NaSnF2I (No. 11) by TM -> CBM effective mass 0.73 mₑ
CaWMnP2 (No. 119) by r²SCAN (remark: doubtful: it relaxed to a cell whose proportions differ from the given one's by over 8%) -> net magnetic moment μ 0.60 Bohr magnetons per atom
Hf3In2 (No. 166), at 1 GPa by rSCAN -> computed electronic band gap 0.00 eV
Ti3Co3GeSi2 (P-6), +1.5% uniaxial strain along [0001] by PBEsol -> volume per atom 12.9 Å3/atom
greenockite (CdS), +4.5% shear strain between [0001] and [11-20] by AM05 -> computed minimum direct energy gap 1.055 eV [lab value: unstrained CdS (P63mc): band gap 2.4 eV (295 K)]
C12H8AgN5O3 (No. 5), at 1.5 GPa by SOGGA11 (remark: doubtful) -> hole effective mass (harmonic mean over directions) 4.661 mₑ
Pt2HfGe2 (No. 139) by LDA -> computed electronic band gap 0.00 eV
CuAg3Zn2Si2S8 (No. 1), +2% uniaxial strain along [010] by B1WC -> computed electronic band gap 2.39 eV
CuFeBr2I2 (No. 1), +2% biaxial strain in the (010) plane by PBEsol -> net magnetic moment μ 0.00 Bohr magnetons per atom
Zr3Ge4 (Cmcm), +2% biaxial strain in the (100) plane by r²SCAN -> volume per atom 19.2 Å3/atom
InAl5As3Bi3 (No. 156) by PBEsol -> volume per atom 28.1 Å3/atom
PS3F (No. 7), +1.2% biaxial strain in the (100) plane by r2SCAN+D3(BJ) -> volume per atom 22.6 Å3/atom
La2YO2 (No. 139) by PBEsol -> E_f -2.09 eV/atom
RbLiSe (P4/nmm) by PBEsol -> volume per atom 25.8 Å3/atom
Mg4Nb4FeRu3Ni4 (No. 215) by r²SCAN -> computed electronic band gap 0.00 eV
AgInSe2 (No. 84) by AM05 -> hole effective mass (harmonic mean over directions) 0.867 mₑ, shear modulus (VRH average) 3.48 GPa, Young's modulus E in the Hill approximation 8.80 GPa, single-crystal elastic constant C11 8.89 GPa, single-crystal elastic constant C12 1.36 GPa
Mn2Ir5Rh5 (No. 47) by PBEsol -> unit cell dimension a 3.779 Å, unit-cell parameter b 3.787 Å, length of lattice vector c 11.30 Å, D_calc 16.29 g/cm^3, avg. NN distance rNN 2.650 Å, d_min(Mn–first shell) 2.650 Å
Si5GeSn4 (No. 160) by PET-MAD-S 1.6 (machine-learned potential) -> shear modulus (VRH average) 33.61 GPa, Young's modulus E in the Hill approximation 85.09 GPa, single-crystal elastic constant C11 111.0 GPa, single-crystal elastic constant C12 40.40 GPa, single-crystal elastic constant C13 31.16 GPa, single-crystal elastic constant C33 117.6 GPa
InGa3N4 (No. 160) by r²SCAN -> hole effective mass (harmonic mean over directions) 0.399 mₑ
Pt2In3 (No. 164), -3% uniaxial strain along [11-20] by SOGGA -> density of states within about 0.2 eV of the Fermi energy 0.247 states/eV per atom
C4F12O5Sb2 (No. 15) by r2SCAN+D3(BJ) -> unit cell dimension a 12.35 Å, unit-cell parameter b 13.57 Å, length of lattice vector c 9.147 Å, D_calc 3.104 g/cm^3, avg. NN distance rNN 1.520 Å, ∠(a, c) of the conventional cell 123.2 °
Ti3W (No. 71) by r²SCAN -> D_calc 8.129 g/cm^3, avg. NN distance rNN 2.660 Å, unit cell dimension a 3.213 Å, unit-cell parameter b 4.557 Å, length of lattice vector c 9.138 Å, mean distance d_avg of the 14 nearest atoms from the Ti site 2.986 Å
Hg5Cd2Te7 (No. 166) by r²SCAN -> D_calc 8.881 g/cm^3, avg. NN distance rNN 3.039 Å, unit cell dimension a 4.308 Å, length of lattice vector c 74.02 Å, mean distance d_avg of the 6 nearest atoms from the Cd site 3.037 Å
FeCoNi14 (No. 38) by HSE06 (remark: doubtful: it includes the strain energy of another functional's geometry) -> E_f -0.12 eV/atom
La2PdAs2 (No. 194), +3% biaxial strain in the (0001) plane, other dimensions held by PET-OMAD-S (machine-learned potential) -> energy difference ΔE with respect to the unstrained lattice 27.28 meV per atom, mean in-plane stress (negative in compression) 5.669 GPa
Nb9AsO25 (P4/n), +1.5% uniaxial strain along [110] by HSE06 -> computed electronic band gap 3.75 eV
CsHgTlCl6 (No. 149), +2% uniaxial strain along [11-20] by HSEsol -> computed electronic band gap 3.25 eV
ZrCdAl2 (P4/mmm) by r²SCAN -> D_calc 5.829 g/cm^3, avg. NN distance rNN 2.944 Å, unit cell dimension a 4.238 Å, length of lattice vector c 4.087 Å, mean distance d_avg of the 12 nearest atoms from the Cd site 2.961 Å
C7H6N2 (P21), at 1 GPa by rVV10 -> CBM effective mass 2.78 mₑ
P4SeO7 (No. 2) by HSE06+D3(BJ) -> computed minimum direct energy gap 4.561 eV
Ca4Ir4Ga2SiGe (No. 107) by PBEsol -> E_f -0.68 eV/atom
Cs2Rb2NiPdSe4 (No. 25) by PBEsol -> volume per atom 29.2 Å3/atom